Computed values

crystal & case & method & remark & core-level Hf 4f7/2 binding-energy shift (relative to the substrate's own line) [eV] \\
\hline
clean ($\bar{1}$11) face of HfO$_{2}$ in the monoclinic phase & surface Hf atom (bonded to 6 O, and to O of the adsorbate; 0.8 Å below the adsorbate-free surface's top heavy atom) beside intact adsorbed Si(OEt)4, adsorbed at an areal density of 0.76/nm² & PBEsol ΔSCF on r2SCAN+rVV10 geometries & its lab check passed, but had no case like this; less sure for a transition metal in a compound & -0.13 \\